With MGGAC, we obtain for CsKH$_{2}$I$_{4}$ (I422) (at 1 GPa) a calculated smallest direct gap of 4.597 eV.

With hybrid DFT (HSE06), we obtain for In2BP3 (I-4m2) (-1.5% biaxial strain in the (001) plane) a calculated smallest direct gap of 1.140 eV.

Calculations on K2NiF4-type Rb$_{2}$MgF$_{4}$ (I4/mmm) with DFT (LDA) yield a calculated smallest direct gap of 6.315 eV.

Calculations on Sr$_{3}$Ti$_{2}$SnO$_{9}$ (P$\bar{3}$m1) with HISS yield a calculated smallest direct gap of 5.084 eV.